Computed values

Compound; Functional; Valence band offset ΔEv (positive if lower in Ba2ZrO4) [eV]; Conduction band offset ΔEc (positive if lower in Ba2ZrO4) [eV]
F-43m TaRuSb(100)/I4/mmm Ba2ZrO4(001) interface, lattice match 2; r²SCAN+rVV10 with HSE06 band edges; 2.15; -1.21